DFT results

Crystal; Space group; Case; Method; Remark; Result
CdCs2Se2; No. 72; -; r²SCAN+rVV10; -; ΔE_f -1.23 eV/atom
(010) WNb2O8 surface; No. 11; -; r²SCAN+rVV10; -; E_surf 0.99 J/m²
Mo2TiMnMg2Sr2Ba4O18; No. 71; -; r²SCAN+U; -; mean atomic volume 12.7 Å³ per atom
BaCaTe2; P-3m1; -; r²SCAN+rVV10; -; compression modulus 36 GPa
Sn5Cu3Ir2Zr4Sc; No. 5; -; DFT (r2SCAN); -; ΔE_f -0.68 eV/atom
(01-18) Cu2SbTe2 surface; No. 166; -; DFT (r2SCAN); -; electron work function 5.17 eV
Hf2ULi6N6; No. 162; V_N^× defect; DFT (r2SCAN); -; ΔM_tot per vacancy 0.87 μ_B
nickel chromate (NiCrO4); No. 63; -; DFT (r2SCAN); -; ΔE_f -1.65 eV/atom
Ge3Si5B20; No. 1; -; DFT (r2SCAN); -; "mass density 3.18 g/cm3; energy relative to competing phases 34 meV per atom; crystal binding energy relative to isolated atoms 5.65 eV/atom"
LGSe (LiGaSe2); No. 33; -; r²SCAN+rVV10; no self-trapped carrier was found; hole self-trapping energy 0.00 eV
Ga2NiYLa; No. 63; -; DFT (r2SCAN); -; mean atomic volume 21.6 Å³ per atom
Rb3As2Cl9; P63/mmc; -; DFT (r2SCAN); -; magnetic moment 0.00 μ_B/atom
AlGaRu2Ge; No. 107; -; DFT (r2SCAN); -; magnetic moment 0.00 μ_B/atom
Be3AlN3; P63/mmc; compare: mixture; BEEF-vdW; -; "BEEF-vdW formation energy -1.029 eV/atom; BEEF-vdW ensemble standard deviation of the formation energy 0.280 eV/atom; spread in the energy relative to the mixture of competing phases 32 meV per atom; ensemble fraction with E < E(competing-phase mixture) 0.00 %"
SnCd6Se4S4; No. 111; -; hybrid DFT (HSE06); -; calculated smallest valence-to-conduction band separation at the same k-point 1.85 eV
PtFe3B; No. 221; -; DFT (r2SCAN); -; "largest site-resolved magnetic moment 2.68 μ_B; volume magnetization μ_0M 1.67 T; modulus of the electron spin polarization P(E_F) 45 %; magnetic energy difference ΔE = E_other − E_FM (lowest-energy other order) 112 meV per magnetic atom"
MoWCu2O8; No. 2; V_O^× defect, O-rich limit; DFT (r2SCAN); -; formation enthalpy 2.53 eV
(10-10) CuHo3GeS7 surface; No. 173; -; DFT (r2SCAN); 4f levels left out; E_vac − E_VBM 5.84 eV
Ba3PO2N2H; Pnma; -; DFT (r2SCAN); -; mean atomic volume 17.3 Å³ per atom
Ir8MgSc5Rb2Ge2; No. 139; -; r²SCAN+rVV10; -; ΔE_f -0.69 eV/atom
ZrYGe2; No. 57; -; r²SCAN+rVV10; -; magnetic moment 0.00 μ_B/atom
(100) Hf2CaSrO6 surface; No. 105; -; r²SCAN+rVV10; -; E_surf 1.54 J/m²
monoclinic Y2O3; C2/m; -; r²SCAN+U ΔSCF, scaled to measurement; -; estimated energy of the first Ce³⁺ 4f–5d absorption band 2.67 eV
NaBaSnSbO6; F-43m; (110) surface; DFT (r2SCAN); -; E_vac − E_VBM 6.53 eV